First-principles data

## fluorine incorporated in place of oxygen in an amorphous In-Ga-O network (In-to-Ga ratio of 2 to 1), in place of an O atom that was bonded to two Ga (1.87, 1.89 Å) and two In (2.41, 2.47 Å)
HSE06 hybrid DFT results
remark: a learned potential made the glass; not checked against measurements; one site in one model; one of its charges may have a lower form; includes a lasting rearrangement of the glass
transition level below conduction band (+1/-1): -0.55 eV

## gas-phase ion-pair formation e⁻ + Hf(OMe)4(NMe3) → Hf(OMe)3(NMe3)⁺ + OCH3⁻ + e⁻
PBE0-D3(BJ)//ωB97X-D3(BJ) results
remark: not checked against measurements
thermochemical threshold energy at 0 K: 7.39 eV

## shorted MIM capacitor with a wurtzite Al0.67Sc0.33N(0001) dielectric and Al(111) electrodes, 8 cation planes thick, ordered alloy with zigzag chains of the rarer cation, fcc Al strained to fit the film, abrupt single-domain model, polarized from bottom to top, with one N vacancy in the layer of cation plane 2 from the bottom, one per 55 Å², neutral cell, planes counted from the interface that the polarization points away from
r2SCAN+rVV10 results
remark: not checked against measurements; an electrode reconstructed
mean cation Bader charge in cation plane 1: 2.19 e
mean cation Bader charge in cation plane 2: 1.98 e
mean cation Bader charge in cation plane 3: 2.22 e
mean cation Bader charge in cation plane 4: 2.22 e
mean cation Bader charge in cation plane 5: 2.23 e
mean cation Bader charge in cation plane 6: 2.23 e

## W on Hf's site near the interface of amorphous HfO2 on monolayer WSe2, 2.7 Å into the amorphous HfO2 from interface 1, at a site bonded to 7 O
HISS results
remark: one site in one model; the same calculation in HSE06 missed its lab check
effective correlation energy U (charge +1): 0.90 eV